Calculated properties

* CuNiPt<sub>2</sub> (space group P-1, #2): PBEsol formation energy -0.1 eV/atom
* CoNi<sub>2</sub>Cu<sub>2</sub>Al<sub>5</sub> (space group P4mm, #99): optB88-vdW (remark: doubtful: it includes the strain energy of another functional's geometry) formation energy -0.5 eV/atom
* ordered In<sub>0.5</sub>Ga<sub>0.5</sub>S (space group P3m1, #156): r²SCAN (remark: doubtful: it includes the strain energy of another functional's geometry) formation energy -0.7 eV/atom
* Hf<sub>4</sub>CrFe<sub>3</sub> (space group P4/mmm, #123): PBEsol formation energy -0.2 eV/atom
* alpha-PbO (space group P4/nmm): SevenNet-0 (machine-learned potential) (remark: doubtful: it includes the strain energy of another functional's geometry) formation energy -1.1 eV/atom; vs observed: formation enthalpy -219 kJ/mol (α, tetragonal)
* Ba2WGaO6 (space group Fm-3m): LDA formation energy -2.8 eV/atom
* Ba<sub>3</sub>SrTa<sub>2</sub>O<sub>9</sub> (space group P-3m1, #164): SevenNet-l3i5 (machine-learned potential) formation energy -3.0 eV/atom
* Au6Ga (space group R-3): r²SCAN (remark: doubtful: it includes the strain energy of another functional's geometry) formation energy 0.0 eV/atom
* Hg<sub>2</sub>PbSiAs<sub>4</sub> (space group I-42m, #121): PBEsol formation energy 0.1 eV/atom
* Ga<sub>3</sub>AlNAs<sub>3</sub> (space group P3m1, #156): PBEsol formation energy -0.2 eV/atom
* Li<sub>2</sub>NbF<sub>6</sub> (space group P312, #149): r²SCAN formation energy -3.2 eV/atom
* ordered CGe<sub>0.25</sub>Si<sub>1.75</sub> (space group P3m1, #156): LAK (remark: doubtful: it includes the strain energy of another functional's geometry) formation energy 0.7 eV/atom
* HfPd<sub>4</sub>Al<sub>3</sub> (space group R-3m, #166): LAK formation energy -0.7 eV/atom
* Ba<sub>2</sub>RhZnSe<sub>6</sub> (space group Fm-3m, #225): HSE06 (remark: doubtful: it includes the strain energy of another functional's geometry) formation energy -0.9 eV/atom
* Li<sub>4</sub>NiN<sub>2</sub> (space group Immm, #71): r2SCAN+rVV10 (remark: not the ground state) formation energy -0.4 eV/atom
* YVS<sub>4</sub> (space group I4<sub>1</sub>/a, #88): r²SCAN formation energy -1.4 eV/atom